formula  space group  system  functional  remark  result
Pd14AuBi  P4/mmm  -  DFT (PBEsol)  -  density of states within about 0.4 eV of the Fermi level 1.369 states/eV per atom
Zr2TaSe5Te  Cm  -  r²SCAN+D3(BJ)  -  lattice constant a 19.28 Å; lattice constant b 3.699 Å; lattice constant c 6.372 Å; density 6.474 g/cm³; mean distance to the nearest neighbour 2.656 Å; β of the conventional cell 90.09 °
SrPtAuAl5  Imm2  (100) surface, 6.2 Å film  HSE06 hybrid DFT  doubtful: it includes the strain energy of another functional's geometry  surface energy 1.19 J/m²
Ta2Fe3Ga(10-10) surface  P63/mmc  8.3 Å thick film  DFT (PBEsol)  -  density of states within about 0.2 eV of the Fermi level 1.097 states/eV per atom; spin polarisation near the Fermi level -11.24 %; largest spin moment on one atom 2.275 μB
V4PS8  F-43m  neutral Vac_{S} (4-fold site), 26-site supercell, all Δμ = 0 relative to the elemental phases  DFT (PBEsol)  -  defect formation energy 1.79 eV
Cs2Ge3Te5  C2/m  (010) surface, 8.7 Å film  DFT (PBEsol)  doubtful: so small a gap may close between the k-points  theoretical band gap 0.04 eV
BaAuAgGe2  I-4m2  neutral V_{Ge}, 25-site supercell, all Δμ = 0 relative to the elemental phases  DFT (PBEsol)  -  defect formation energy 1.40 eV
Cs4FeO3  P-1  neutral O_{i}, supercell of 32 atoms  r2SCAN meta-GGA  -  net spin moment of the cell 16 μB; largest spin moment on one atom 3.734 μB